Computed values

Formula, System, Theory, Remark, V share of the CB edge [%], Conduction band edge spin splitting (minority minus majority) [eV]
β-Ga2O3 (C2/m) with 8.33% V occupancy of the Ga sublattice (N_V = 3.2×10²¹ cm⁻³), "periodically repeated neutral dopants, site with 6 O neighbors, r2SCAN lattice constants of the pristine host, no SOC", TASK on r2SCAN geometries, not checked against measurements, 1.2, 0.044
Ge (Fd-3m) with V on 0.781% of the Ge sites (3.4×10²⁰ cm⁻³), "periodic array of neutral dopants, at the undoped r2SCAN lattice, no spin-orbit coupling, conduction band edge taken at L", TASK on r2SCAN geometries, not checked against measurements, 0.2, 0.007